First-principles data

- Rh3Sn2Sb2 (P21/c): DFT (r2SCAN) V/N 20.9 Å3/atom